Crystal  Case  Method  Remark  ¹¹⁵In quadrupolar coupling constant C_Q [MHz]
amorphous InGaZnO_x (In/Ga/Zn molar ratio 4/2/3)  In atom (bonded to 6 O; 2.76 Å from the defect) at interstitial H (charge -1; as a hydroxyl; nearest metals Zn at 2.4 Å, Zn at 2.6 Å, Ga at 2.7 Å, In at 2.8 Å and In at 2.8 Å)  LAK on r2SCAN geometries  such values missed their lab check, which had only other elements; a learned potential made the glass; metals trap two of the electrons, and in HSE06 such forms are almost never as stable as charge +1  -97